Computed values

DFT-PBEsol gives SrN6 (space group Fddd) (at 2.5 GPa) a theoretical direct gap E_g,dir of 3.722 eV.
hybrid DFT (HSE06) gives Sc2GaAlN4 (space group P4/mmm) a theoretical direct gap E_g,dir of 1.944 eV.